According to DFT-PBEsol, CuPTe₃ (space group P4₂/mnm, No. 136) ((001) in-plane biaxial strain of -0.75%) has a density of states N(E) averaged over approximately EF ± 0.4 eV of 0.478 states/eV per atom.
At the r2SCAN+rVV10 level, Sn₃Ta₂S₆Se₄ (space group P3m1, No. 156) (under 1 GPa) shows a density of states N(E) averaged over approximately EF ± 0.4 eV of 0.260 states/eV per atom.
At the DFT-PBEsol level, Ni₉Co₂As (space group P4/mmm, No. 123) (-2.4% biaxial strain parallel to (001), zero out-of-plane strain) shows a density of states N(E) averaged over approximately EF ± 0.4 eV of 1.235 states/eV per atom, a spin polarization near the Fermi level of -56.11 %, a highest spin moment of any atom of 1.636 μB and a direction-averaged in-plane stress σip (positive for tension) of -13.65 GPa.
At the DFT-PBEsol level, Cu₅Mg₅SrBa (space group Pmmm, No. 47) shows a density of states N(E) averaged over approximately EF ± 0.4 eV of 0.512 states/eV per atom.
At the DFT-r2SCAN level, AuMnSe₄ (space group P2/m, No. 10) (magnetic configuration: parallel) shows a density of states N(E) averaged over approximately EF ± 0.4 eV of 0.308 states/eV per atom, a spin polarization near the Fermi level of 53.99 % and a highest spin moment of any atom of 4.010 μB.
According to optB88-vdW, HfTi2PdNi3P4 (space group Pm) (+2% biaxial strain in the (001) plane, other dimensions held) has a density of states N(E) averaged over approximately EF ± 0.4 eV of 0.406 states/eV per atom.
According to OFR2, ZrMn2Pd9 (space group P4/mmm) (-1.2% uniaxial strain along [100]) has a density of states N(E) averaged over approximately EF ± 0.4 eV of 0.704 states/eV per atom, a spin polarization near the Fermi level of 5.16 % and a highest spin moment of any atom of 3.946 μB.
At the DFT-HSE06 level, Mn2Ag5Ga (space group P2/m) shows a density of states N(E) averaged over approximately EF ± 0.4 eV of 0.302 states/eV per atom and a highest spin moment of any atom of 4.612 μB.
According to DFT-PBEsol, V₃WO₈ (space group Cmmm, No. 65) has a density of states N(E) averaged over approximately EF ± 0.4 eV of 0.498 states/eV per atom, a spin polarization near the Fermi level of 52.09 % and a highest spin moment of any atom of 1.363 μB.
According to DFT-PBEsol, Zr₂TiHfO₂ (space group Pm, No. 6) (Pm ordering, 62% unlike pairs) has a density of states N(E) averaged over approximately EF ± 0.4 eV of 0.408 states/eV per atom and an energy relative to the Pm ordering with 46% unlike pairs of 4.365 meV per atom.
At the DFT-PBEsol level, Mn14VCo (space group P4/mmm) shows a density of states N(E) averaged over approximately EF ± 0.4 eV of 1.430 states/eV per atom.
At the TM level, In₇Pd₃ (space group Im3̄m, No. 229) ([001] axis strained uniaxially by +1.2%) (remark: doubtful) shows a density of states N(E) averaged over approximately EF ± 0.4 eV of 0.294 states/eV per atom.
According to optB88-vdW, CaCu2O3 (space group Pmmn) (-3% uniaxial strain along [100]) (remark: doubtful: it relaxed to a cell whose proportions differ from the given one's by over 8%) has a density of states N(E) averaged over approximately EF ± 0.4 eV of 0.298 states/eV per atom, a strain energy per atom of 5.237 meV per atom and a σ_uniaxial (tensile > 0) of -4.489 GPa.
At the DFT-HSE06 level, CmPd3 (space group Pm-3m) shows a density of states N(E) averaged over approximately EF ± 0.4 eV of 0.230 states/eV per atom and a highest spin moment of any atom of 6.802 μB.
According to DFT-PBEsol, Ge4Si5C3 (space group P3m1) (-0.8% biaxial strain in the (0001) plane) has a density of states N(E) averaged over approximately EF ± 0.4 eV of 0.176 states/eV per atom, a strain energy per atom of 1.299 meV per atom and a direction-averaged in-plane stress σip (positive for tension) of -1.313 GPa.
At the DFT-HSE06 level, Sn3CuAu2 (space group R-3c) shows a density of states N(E) averaged over approximately EF ± 0.4 eV of 0.298 states/eV per atom.